Simulation summary

* Na5Cd12In12 (I-43m): r2SCAN meta-GGA elastic shear modulus 13 GPa, Young's modulus 35 GPa
* Cu2CdGeTeS3 (Cm): HSE06 hybrid DFT computed E_gap 1.2 eV
* platinum(II) sulfide (P42/mmc), temperature: 300: r2SCAN meta-GGA lattice thermal conductivity along the most conductive direction at 300 K (BTE, r2SCAN) 75.88 W/(m K), κL (avg., isotopically pure, 300 K, r2SCAN-BTE) 78.87 W/(m K), four-phonon contribution to the total scattering rate of heat-carrying phonons at 300 K (r2SCAN) 9 %, phonon mean-free-path at a normalised accumulated thermal conductivity of 0.5 at 300 K (Peierls–Boltzmann equation, r²SCAN) 187.6 nm, lattice thermal conductivity along the a axis at 300 K from the Boltzmann transport equation with r2SCAN 75.88 W/(m K), lattice contribution to the thermal conductivity along b at 300 K (Boltzmann transport, r2SCAN meta-GGA) 75.88 W/(m K)
* Ba5SrTe2O12 (I41/a): r²SCAN+rVV10 ΔEf -2.6 eV/atom